First-principles data

crystalline W3ScN4 on amorphous ZrO2 with 7 O/nm² between them
functional: r2SCAN with HSE06 band edges
remark: a learned potential made the glass; doubtful
p-type barrier height: 3.423 eV

hexagonal YSi2(10-10) on a monoclinic CuAl(001) substrate
functional: r2SCAN+rVV10
work of separation: 3.09 J/m²
closest atomic contact across the interface: 2.34 Å
contact potential difference: 0.07 eV

P2/c InTaO4(010) on Pca21 ZrO2(100)
functional: r2SCAN+rVV10
work of separation: 2.58 J/m²
closest atomic contact across the interface: 2.15 Å
interface dipole Δ: -0.66 eV

Ag(111) on Mg2SiO4(100) (olivine structure)
functional: r2SCAN+rVV10
interfacial separation: 2.31 Å

InSe(0001) (P6_3/mmc) on a tetragonal CuAlSe2(110) substrate
functional: r2SCAN+rVV10
work of separation: 0.19 J/m²
closest atomic contact across the interface: 3.46 Å
interface dipole Δ: 0.06 eV

interface between Co(0001) and MgF2(101)
functional: r2SCAN+rVV10 with HSE06 band edges
n-type barrier height: 3.49 eV

P-3m1 Cs2PtC2(11-20) on Pnna GeAsSe(001)
functional: r2SCAN+rVV10 with HSE06 band edges
hole barrier from Cs2PtC2 into GeAsSe: 1.28 eV
electron barrier from GeAsSe into Cs2PtC2: 0.51 eV

F-43m BeS(100) on Fm-3m PbSe(100)
functional: r2SCAN+rVV10 with HSE06 band edges
hole barrier from BeS into PbSe: -0.99 eV

interface between Al(001) and corundum-structured Al2O3(01−12)
functional: r2SCAN+rVV10
interfacial separation: 2.09 Å

TiNi3 contact on Si(111)
functional: DFT-r2SCAN
γ_int: 0.81 J/m²

ScCu contact on 6H-SiC(0001)
functional: r2SCAN with HSE06 band edges
remark: this method failed its lab check
n-type barrier height: 0.99 eV
p-type barrier height: 1.92 eV

Mo0.25W0.75Te2 on HfS2
functional: r2SCAN+rVV10 with HSE06 band edges
remark: unreliable, as it has next to no gap; this method failed a lab check: barrier for holes
hole barrier from HfS2 into Mo0.25W0.75Te2: -1.934 eV

P3221 SiO2(10-10) on Fm-3m Pd(111)
functional: r2SCAN+rVV10
remark: this method missed its lab check
high-frequency relative permittivity ε∞ of the film normal to the interface: 2.43

tetragonal CoPt(001) on a cubic CdSe(100) substrate
functional: r2SCAN+rVV10
closest atomic contact across the interface: 2.40 Å
interface dipole Δ: -1.73 eV

amorphous LaScO3 on 4H-SiC
functional: dielectric-dependent PBE0
remark: a learned potential made the glass
calculated insulator bandgap Eg: 5.455 eV

F interstitial at the TiSi(001)/Si(111) interface, 0.49 × 10¹⁴ atoms per square centimeter
functional: DFT-r2SCAN
remark: another sort of site lies lower; the Fermi level reaches a band edge; an idealized interface; this method failed its lab check
n-SBH shift relative to the undoped interface: -0.07 eV

film of largely disordered AuZr on ZrO2, with 7 O/nm² at the interface
functional: DFT-r2SCAN
remark: a learned potential made the glass; this method failed its lab check
effective work function: 3.762 eV

ZrOs contact on 6H-SiC(000-1)
functional: r2SCAN with HSE06 band edges
remark: this method failed its lab check
n-type barrier height: 1.32 eV
p-type barrier height: 1.58 eV

monoclinic Te2O5(001) on a cubic BP(110) substrate
functional: r2SCAN+rVV10
work of separation: 1.36 J/m²
closest atomic contact across the interface: 1.45 Å

MoSeS/In2Se3-oct bilayer
functional: r2SCAN+rVV10 with HSE06 band edges
electron barrier from In2Se3-oct into MoSeS: 0.948 eV

crystalline WYN2 on amorphous ZrO2 with 4.5 O/nm² between them
functional: r2SCAN with HSE06 band edges
remark: a learned potential made the glass; doubtful
p-type barrier height: 4.021 eV

ZrNBr on HfS3
functional: r2SCAN+rVV10 with HSE06 band edges
electron barrier from HfS3 into ZrNBr: 0.234 eV

monoclinic Cu2GeS3(010) on a B3 AlSb(110) substrate
functional: r2SCAN+rVV10
work of separation: 0.92 J/m²
closest atomic contact across the interface: 2.25 Å
interface dipole Δ: 0.76 eV

IrO2 contact on Si(110)
functional: DFT-r2SCAN
γ_int: -6.11 J/m²

fcc Cu(110) on a half-Heusler LiAlGe(110) substrate
functional: r2SCAN+rVV10
closest atomic contact across the interface: 2.44 Å
interface dipole Δ: 0.79 eV

Pmmn Cu3Al(100) on P-31m Ta2N(0001)
functional: r2SCAN+rVV10
work of separation: 4.37 J/m²
closest atomic contact across the interface: 2.53 Å
contact potential difference: -0.02 eV

SnSe2/MoSi2N4 bilayer
functional: r2SCAN+rVV10 with HSE06 band edges
electron barrier from MoSi2N4 into SnSe2: -1.450 eV

tetragonal Sr2TiO4(001)/tetragonal InGaP2(100) [zincblende (110)] heterostructure
functional: r2SCAN+rVV10 with HSE06 band edges
hole barrier from Sr2TiO4 into InGaP2: -1.88 eV
electron barrier from InGaP2 into Sr2TiO4: -0.13 eV

cubic Co2MnSi(111) contact on hexagonal InGaO3(0001)
functional: r2SCAN+rVV10 with HSE06 band edges
remark: this method failed a lab check: a barrier's change between two metals on one substrate
n-type barrier height: -0.13 eV
p-type barrier height: 3.43 eV

ScPd contact on GaN(10-10)
functional: DFT-r2SCAN
γ_int: -0.50 J/m²

TiPdGe contact on InP(110)
functional: r2SCAN with HSE06 band edges
remark: this method failed its lab check
n-type barrier height: 0.27 eV
p-type barrier height: 1.07 eV

interface between Rh(111) and TiO2-terminated SrTiO3(001)
functional: r2SCAN+rVV10
remark: this method failed a lab check: a work of adhesion's change between two substrates
work of separation: 1.74 J/m²
work of adhesion (lesser of the work of separation and twice the metal surface energy): 1.74 J/m²
contact angle θ: 110 degrees